Computed values

The reaction PCl3 → PCl2* + Cl* on a-HfO2 with an OH site density of 6.7 sites/nm² (1.19 nm² supercell) was studied in r2SCAN+rVV10 (remark: an unconfirmed saddle; one patch of a glass that a learned potential made; other bonds change too), where its P–O separation at the saddle point for the bond that forms equals 2.39 Å, its Cl–Hf separation at the saddle point for the bond that forms equals 3.06 Å, its P–Cl separation at the saddle point for the bond that breaks equals 2.25 Å and its TS imaginary frequency (lower bound) equals 60 cm-1.

The reaction PCl3 → PCl2* + Cl* on amorphous Al2O3 with 7.2 OH per nm² (1.11 nm² cell) was studied in r2SCAN+rVV10 (remark: one patch of a glass that a learned potential made; the slab has a lower form), where its P–O separation at the saddle point for the bond that forms equals 2.10 Å, its Cl–Al separation at the saddle point for the bond that forms equals 2.34 Å, its P–Cl separation at the saddle point for the bond that breaks equals 2.42 Å and its TS imaginary frequency (lower bound) equals 97 cm-1.